DFT results

vdW-DF-cx predicts that a neutral hafnium monovacancy (6-fold site) in orthorhombic Hf5IrGa2 [#69] (cell size N_atoms = 32) has an electronic DOS in a window of about ±0.4 eV centered on the Fermi energy of 0.929 states/eV per atom.

HSE06 gives a silicon-for-germanium substitution (5-fold site) in orthorhombic LaCuNiGe2 [#67] (substitution level 1/12) an electronic DOS in a window of about ±0.4 eV centered on the Fermi energy of 0.320 states/eV per atom.